Simulation summary

DFT-r2SCAN gives Ga<sub>3</sub>AlP<sub>4</sub> (#38) (fixed Ga<sub>3</sub>AlAs<sub>4</sub> cell) a mean distance to the nearest neighbour of 2.454 Å and a mean distance from the P site to its 4 nearest neighbours of 2.455 Å.
DFT-PBEsol gives Ti4NbMo3N4 (I4mm) a volume of 11.8 Å³ per atom.
rVV10 gives Hf<sub>3</sub>Se<sub>5</sub>Te (#156) an elastic constant C33 of 43.18 GPa, an elastic constant C44 of 11.16 GPa and a Poisson's ratio (Hill average) of 0.237.
LDA (VWN) predicts that Hf<sub>2</sub>ZrCN<sub>2</sub> (#107) has a computed band gap of 0.00 eV.
DFT-HSE06 gives ZnCd4SSe4 (Imm2) (+4.5% shear strain between [100] and [010]) a computed band gap of 1.58 eV.
DFT-PBEsol gives MgZn4S3Se2 (R3m) (+3.6% uniaxial strain along [1-100]) a lowest optical phonon at the zone centre (negative if imaginary) of 37.60 cm⁻¹, a mean electronic relative permittivity of 6.146 and a long-wavelength refractive index (mean over directions) of 2.479.
DFT-PBEsol gives Ag<sub>2</sub>CuSiSSe<sub>3</sub> (#8) (fixed Ag<sub>2</sub>CdSiSSe<sub>3</sub> cell) a density of states within about 0.2 eV of the Fermi level of 0.737 states/eV per atom.
SevenNet-0+D3(BJ) (machine-learned potential) gives InAl<sub>3</sub>N<sub>3</sub>P (#6) (-0.75% (001) biaxial strain) an energy relative to the unstrained cell of 0.875 meV/atom and a mean in-plane stress, positive in tension of -1.348 GPa.
DFT-HSE06 predicts that SrIn<sub>2</sub>P<sub>2</sub> (#166) has a computed smallest direct gap of 0.881 eV.
DFT-r2SCAN gives Ti<sub>3</sub>WPd<sub>2</sub> (#65) (pressurized to 4.5 GPa) a volume of 15.2 Å³ per atom.
HSE03 gives L12 TiRh<sub>3</sub> (-1.5% [111] uniaxial strain) a lowest optical phonon at the zone centre (negative if imaginary) of 169.4 cm⁻¹.
r2SCAN+rVV10 gives CsClF (I4/mmm) a mean electron effective mass of 2.27 electron masses.
r2SCAN+SOC predicts that LaAg<sub>2</sub>SnGe (#107) has a density of states within about 0.2 eV of the Fermi level of 0.236 states/eV per atom.
HSE12s predicts that SrTaPt (P4/nmm) has a computed band gap of 0.00 eV.
DFT-HSE06 predicts that Sc2AlIn (Fm-3m) (on the lattice of Sc2ZnIn) has a computed band gap of 0.00 eV.
DFT-r2SCAN gives MgCdPt<sub>2</sub>In<sub>2</sub> (#115) (+2% (001) biaxial strain) (remark: without LO-TO splitting) a highest zone-center phonon frequency of 249 cm⁻¹.